Task: estimate the HLE16 result for KMgCuSe2 (P2/c, No. 13).
Answer: CBM effective mass 0.43 m0

Task: estimate the PBEsol result for MnCoGe (P63/mmc, No. 194) (under uniaxial strain of -2.25% in the [11-20] direction, other dimensions fixed).
Answer: average nearest-neighbor distance ⟨d_NN⟩ 2.363 angstrom, shortest bond length from Co to its first coordination sphere 2.289 angstrom and distance from cobalt to the furthest atom in its first coordination sphere 2.640 angstrom

Q: What does PBEsol+SOC give for LaMn2GeSi (I4mm) (spins ferromagnetic)?
A: The net spin moment is 0.7 μB per atom.

Task: estimate the optB88-vdW result for SnClI (Pnma, No. 62) (remark: doubtful).
Answer: m_h* (harmonic average over directions) 0.709 m0

Task: estimate the r2SCAN result for La4Bi3Te (P2/c, No. 13) (-0.5% isotropic strain within the (100) plane).
Answer: unit cell dimension a 8.137 angstrom, length of lattice vector b 9.319 angstrom, c 8.070 angstrom, crystal density 7.535 g/cm3, average nearest-neighbor distance ⟨d_NN⟩ 3.290 angstrom and shortest bond length from Bi to its first coordination sphere 3.278 angstrom

Task: estimate the PET-OMat-S (machine-learned potential) result for CoIr5Si3 (I-4m2, No. 119).
Answer: heat of formation -0.4 eV atom⁻¹

Q: What does HSE06+D3(BJ) give for C6N4 (P-43m, No. 215)?
A: The mean atomic volume is 6 Å³/atom.

Q: What does HSE06 give for Na2LaYSe4 (P2/m, No. 10)?
A: The calculated E_g^dir is 2.838 eV.

Q: What does EAM (force field) give for CoAu4Cu5 (P3m1, No. 156) (remark: without LO-TO splitting)?
A: The highest optical phonon frequency at Γ is 256 1/cm.

Task: estimate the r²SCAN+D3(BJ) result for HfPtO4 (Cmmm, No. 65) (relaxed from Cmmm).
Answer: mean atomic volume 12 Å³/atom

Q: What does r2SCAN give for Ga2SiO (I-42d, No. 122) (fixed Al2SiO cell)?
A: The calculated E_g^dir is 1.088 eV.

Task: estimate the PET-MAD-S 1.6 (machine-learned potential) result for ordered Sn0.4Ge0.6Se0.6Te0.4 (R-3m, No. 166) (remark: without LO-TO splitting).
Answer: highest optical phonon frequency at Γ 182 1/cm